DFT results

Formula & Case & Method & Remark & G(top) − G(bottom) at 25 °C for the two points that set the ωB97M-V barrier [kJ mol⁻¹] \\
\hline
the aqueous cleavage of the Si-Ge bond of SiH3-GeH3 (a cluster model of SiGe) by OH⁻ & 3 further explicit waters, etchant at 1 mol/L, associative path & B3LYP-D4/C-PCM & this method missed its lab check; ωB97M-V's barriers for Ge and SiGe are far above those from measured etch rates & 62.4 \\